First-principles data

Compound; Symmetry; System; experiment; Theory; Remark; Result
Al₂GaNP₂; #156; -; -; PBE; -; ΔE_f -0.5 eV atom⁻¹
Hf₂N₅Ti₂V; #44; -; -; LDA; doubtful: it includes the strain energy of another functional's geometry; ΔE_f -2.0 eV atom⁻¹
HgLuV; #107; -; -; PET-OMat-S (machine-learned potential); not the ground state; "C44 35.08 GPa; Poisson's ratio (Voigt–Reuss–Hill average) 0.352; v_L (polycrystal) 3.088 km s⁻¹; v_t (polycrystal) 1.477 km s⁻¹; elastic-constant Debye temperature T_D 178.0 K"
molybdenum monocarbide; #194; under 10 GPa; -; r2SCAN; -; DOS near E_F (about ±0.4 eV) 0.332 states/eV per atom
LuGdTe2; R-3m; -; -; PET-OMat-S (machine-learned potential); -; wavenumber of the lowest-lying optical phonon at the Brillouin zone centre (negative if imaginary) 67.80 1/cm
GeSe; -; sheet; -; RPBE; doubtful: it relaxed to a cell whose proportions differ from the given one's by over 8%; E_vac − E_VBM 4.9 eV
ordered Ge₀.₂₅Si₀.₇₅O₂; #149; -; -; PBE; -; ΔE_f -2.5 eV atom⁻¹
CdZn5S5Se; P3m1; +2% biaxial strain in the (11-20) plane, other dimensions held; -; HSE06@PBE; -; calculated band-gap energy 2.0 eV
Co₃Fe; #65; -1.2% biaxial strain parallel to (001); -; PBEsol; -; "average Fermi velocity 3.095 10⁵ m/s; largest on-site spin moment 2.469 Bohr magnetons; strain-induced change in total energy 4.447 meV/atom; mean in-plane stress σ_∥ (positive = tensile) -5.593 GPa"
Al₂As₃Ga₂Sb; #8; +0.75% biaxial strain parallel to (010); -; PBE; -; "lattice constant a 13.84 Å; b 4.126 Å; lattice parameter c 7.227 Å; mass per unit volume 4.412 g/cm^3; mean nearest-neighbour distance 2.519 Å; minimum first-shell distance around Ga 2.481 Å"
NaYAsBr; P4/mmm; -1% biaxial strain in the (001) plane; -; PBEsol; -; V/N 24 Å³/atom
InN₇Sc₄Y₂; #160; +3% biaxial strain parallel to (112̄0); -; PBE; doubtful: the gap is so narrow that the bands may be inverted; effective mass of electrons 0.30 mₑ
CrGe₃KO₈; #2; -; -; PBE+U; -; net magnetization 0.2 μ_B/atom
TiV2Au5; Ibam; -; -; PBE; -; net magnetization 0.0 μ_B/atom
W2MoS6; P3m1; -1.5% biaxial strain in the (0001) plane; -; r²SCAN+D3(BJ); -; "lattice constant a 3.122 Å; lattice parameter c 18.69 Å; mass per unit volume 6.903 g/cm^3; mean nearest-neighbour distance 2.393 Å; minimum first-shell distance around S 2.389 Å; longest S–X distance (X = first-shell neighbor) 2.395 Å"
AsAuTe₂; #156; -; -; PBEsol; -; V/N 31 Å³/atom
AuScSn; #216; using the LuAuSn cell parameters; -; PET-OMAD-S (machine-learned potential); -; "v_L (polycrystal) 3.695 km s⁻¹; v_t (polycrystal) 2.059 km s⁻¹; elastic-constant Debye temperature T_D 237.8 K"
Ta3V; Cmmm; -; -; PBE; -; "mass per unit volume 14.33 g/cm^3; mean nearest-neighbour distance 2.719 Å; lattice constant a 3.280 Å; b 4.646 Å; lattice parameter c 9.031 Å; average nearest-neighbor distance at the 8-coordinate V site 2.760 Å"
rutile hafnium oxide; #136; -; HfO2 (phase not stated): smallest direct gap = 5.9 eV; GW (G₀W₀@PBE); -; calculated lowest direct band-gap energy E_dir 5.819 eV
AgInNi; #194; -; -; PBEsol; -; V/N 16 Å³/atom
Al₂InN₃; #156; under uniaxial strain of +3% in the [112̄0] direction; -; PBE0; -; calculated lowest direct band-gap energy E_dir 2.840 eV
FeCl2; C2/m; -; -; PBEsol; "not the ground state; doubtful"; DOS near E_F (about ±0.4 eV) 0.953 states/eV per atom
NaMgAs; P4/nmm; -1.2% biaxial strain in the (001) plane; -; PBE+D3(BJ); -; "strain-induced change in total energy 1.570 meV/atom; mean in-plane stress σ_∥ (positive = tensile) -0.983 GPa"
diamond (carbon); -; -; highest zone-centre phonon = 1332 cm⁻¹ (diamond, single crystal, Raman); PBE; without LO-TO splitting; highest optical phonon frequency at Γ 1294 1/cm
CdLiO₄P; #82; -0.8% biaxial strain parallel to (110); -; HSE06@PBE; -; calculated band-gap energy 4.8 eV
AgH₄O₄Sb; #10; -; -; LDA; doubtful: it includes the strain energy of another functional's geometry; ΔE_f -0.9 eV atom⁻¹
HfSiV; #216; -; -; PET-OMat-S (machine-learned potential); -; "v_L (polycrystal) 3.626 km s⁻¹; v_t (polycrystal) 1.369 km s⁻¹; elastic-constant Debye temperature T_D 173.2 K"
wurtzite Si₀.₅Ge₀.₅; -; -; -; PBEsol; -; "C33 189.7 GPa; C44 44.26 GPa; Poisson's ratio (Voigt–Reuss–Hill average) 0.221; Vickers hardness (empirical model) 8.461 GPa; v_L (polycrystal) 6.333 km s⁻¹; v_t (polycrystal) 3.788 km s⁻¹"
calcium hydride iodide; #194; -; -; PBE; -; static relative permittivity 13
BiSb₅Se₉; -; ultrathin sheet, uniaxial strain of +2.4% in the sheet plane, transverse to the shortest primitive vector; -; LAK; doubtful; m_h* (harmonic average over directions) 0.588 mₑ
BiIn₃O₆; #146; -; -; MACE-MPA-0 (machine-learned potential); without LO-TO splitting; highest optical phonon frequency at Γ 543 1/cm
PbSSeSn; #38; -; -; GW (G₀W₀@PBE); doubtful: the step to a band edge, which was taken from another method's bands, may not hold here; calculated band-gap energy 1.0 eV